Calculations on ReMo3S5Se3 (Cm, No. 8) with PBE+D3(BJ) yield a lattice constant a of 25.30 Å, a lattice parameter b of 3.173 Å, a c-axis length of 5.513 Å, a density of 6.695 g/cm^3, a mean NN distance of 2.424 Å and a β (conventional cell) of 102.5 degrees.

With DFT (PBEsol), we obtain for monoclinic ordered Hf$_{0.5}$Zr$_{0.5}$O$_2$ (Pc) (uniaxial [010] strain of +2.4%) a lattice constant a of 4.994 Å, a lattice parameter b of 5.363 Å, a c-axis length of 5.030 Å, a density of 8.226 g/cm^3, a mean NN distance of 2.062 Å and a shortest Hf–neighbor distance in the first coordination shell of 2.038 Å.

Calculations on WReS2Se2 (Pm, #6) ((001) biaxial strain, ε = +3%) with PBE+D3(BJ) yield a lattice constant a of 5.716 Å, a lattice parameter b of 3.281 Å, a c-axis length of 12.25 Å, a density of 8.558 g/cm^3, a mean NN distance of 2.441 Å and a shortest S–neighbor distance in the first coordination shell of 2.365 Å.

Calculations on monoclinic Hf$_2$N$_5$NbTi$_2$ (Cm) (uniaxial [001] strain of +2%) with DFT (PBEsol) yield a lattice constant a of 9.867 Å, a lattice parameter b of 4.356 Å, a c-axis length of 7.049 Å, a density of 9.684 g/cm^3, a mean NN distance of 2.149 Å and a shortest N–neighbor distance in the first coordination shell of 2.087 Å.

Calculations on monoclinic GeSi$_2$ (Cm) (uniaxial [100] strain of +1%) with DFT (PBEsol) yield a lattice constant a of 14.63 Å, a lattice parameter b of 3.885 Å, a c-axis length of 9.264 Å, a density of 3.382 g/cm^3, a mean NN distance of 2.371 Å and a shortest Ge–neighbor distance in the first coordination shell of 2.396 Å.

With DFT (PBE), we obtain for Ta4MnP (P4/mcc) a lattice constant a of 6.156 Å and a c-axis length of 5.071 Å.

With PBE+U, we obtain for orthorhombic LiO$_4$SrV (Cmcm) a lattice constant a of 6.334 Å, a lattice parameter b of 9.432 Å and a c-axis length of 6.919 Å.

With DFT (PBE), we obtain for In3NPAs (P3m1) a lattice constant a of 4.042 Å, a c-axis length of 10.06 Å, a density of 5.417 g/cm^3, a mean NN distance of 2.397 Å, a shortest N–neighbor distance in the first coordination shell of 2.174 Å and a distance from N to its farthest first-shell neighbor of 2.398 Å.